r2SCAN+D3(BJ)-ATM+SOC predicts that WTiSi3C5 (P3m1) (-2.4% [11-20] uniaxial strain, lateral dimensions fixed) (remark: doubtful: the cells may differ in a second way, such as a distortion that only some of them made, so their differences needn't come from the stated change) has an average DOS within approximately ±0.2 eV of the Fermi level of 0.228 states/eV per atom, an E_strain of 6.406 meV/atom and a longitudinal stress in uniaxial tension (+) or compression (−) of -9.254 GPa.